Calculated properties

crystal; symmetry; case; theory; remark; result
Fe4BaO7; P6_3/m; +2.25% uniaxial strain along [1-100]; DFT-PBEsol; not the ground state; "D(E) averaged from about 0.4 eV below to about 0.4 eV above EF 0.709 states/eV per atom; DOS spin polarization near EF -56.69 %; largest atomic spin magnetic moment 3.385 μB"
CoTiGe; P6_3mc; -; hybrid DFT (HSE06); -; ΘD (elastic) 437.6 K
Ni4VMg3; R-3m; on the lattice of Mg3VRh4; DFT-PBEsol; -; D(E) averaged from about 0.2 eV below to about 0.2 eV above EF 0.835 states/eV per atom
zeta-Zn13Fe; -; -; r2SCAN+rVV10; -; D(E) averaged from about 0.4 eV below to about 0.4 eV above EF 0.269 states/eV per atom
CdZnAg2Pd4; P4/mmm; -; DFT-PBEsol; -; lowest ω_opt(Γ) (< 0 if imaginary) 84.46 cm^-1
Au5Pd; C2/m; -; DFT (r2SCAN); -; formation energy per atom -0.1 eV per atom
LiCsO2; C2/c; -; SevenNet-l3i5 (machine-learned potential); doubtful: it relaxed to a cell whose proportions differ from the given one's by over 8%; bulk modulus B0 19 GPa
NbTi3Li2O8; P4_332; -; OFR2; doubtful: it includes the strain energy of another functional's geometry; formation energy per atom -2.8 eV per atom
Ca2Cs2PAs; I-4m2; -; hybrid DFT (HSE06); -; "mass per unit volume 3.453 g/cc; ⟨dNN⟩ 3.190 angstrom; unit-cell edge length a 10.29 angstrom; unit cell dimension c 16.42 angstrom"
VBaAs2O8; C2/m; at 15 GPa; AM05; -; magnetic moment per atom 0.1 μ_B/atom
Mo2SSe3; P3m1; -; r2SCAN+D3(BJ); -; calculated E_gap 0.8 eV
NbTiW4CN5; Pm; -; MACE-MPA-0 (machine-learned potential); -; "Voigt–Reuss–Hill shear modulus 141.3 GPa; isotropic Young's modulus in the Voigt–Reuss–Hill (VRH) scheme 375.0 GPa; νH 0.327; aggregate compressional wave velocity VP 6.461 km/s; speed of sound (shear waves, polycrystal) 3.276 km/s; ΘD (elastic) 506.2 K"
Ni4La2P3; I-4m2; -; optB86b-vdW; doubtful: it includes the strain energy of another functional's geometry; formation energy per atom -1.0 eV per atom
Y8Te3Se; Amm2; -; DFT-PBEsol; without LO-TO splitting; maximum zone-center phonon frequency (no LO-TO splitting) 206 cm^-1
AlGa6Mg; P4/mmm; -; AM05; -; calculated E_gap 0.0 eV
In5CaO8; F-43m; -; DFT (r2SCAN); -; cell volume per atom 14 Å³ per atom
ZnPt5Fe2; I4/mmm; spins alternating (001) planes; DFT (r2SCAN); -; "D(E) averaged from about 0.4 eV below to about 0.4 eV above EF 0.629 states/eV per atom; largest atomic spin magnetic moment 3.327 μB; E − EFM (reference started ferromagnetic) -1.03 meV per Fe atom"
TlNaKPO4; I-4; -; DFT (r2SCAN); doubtful; hole effective mass mh* harmonically averaged over directions 1.409 m₀
Pd3V2; I4/mmm; -; MEAM (force field); -; "Voigt–Reuss–Hill shear modulus 60.12 GPa; isotropic Young's modulus in the Voigt–Reuss–Hill (VRH) scheme 165.0 GPa; single-crystal elastic constant C11 265.3 GPa; single-crystal elastic constant C12 156.7 GPa; single-crystal elastic constant C13 206.6 GPa; single-crystal elastic constant C33 297.3 GPa"
Co2TiZr2Si3; Cmc2_1; -1% biaxial strain in the (001) plane; HISS; -; cell volume per atom 14 Å³ per atom
In2MgSiO6; R-3; -; MACE-MPA-0 (machine-learned potential); without LO-TO splitting; maximum zone-center phonon frequency (no LO-TO splitting) 710 cm^-1
ScGa2Al2; I4/mmm; -; DFT (r2SCAN); doubtful: two programs disagree under PBEsol; D(E) averaged from about 0.2 eV below to about 0.2 eV above EF 0.445 states/eV per atom
Al7PAs4Sb2; R3m; -; DFT (r2SCAN); -; "single-crystal elastic constant C13 35.01 GPa; single-crystal elastic constant C33 144.1 GPa; single-crystal elastic constant C44 35.73 GPa; νH 0.255; estimated Vickers hardness (empirical correlation) 6.192 GPa; aggregate compressional wave velocity VP 5.784 km/s"
Ni5PtPd4; C2/m; -; DFT-PBEsol; -; average distance from the Pd site to its 12 nearest neighbors 2.626 angstrom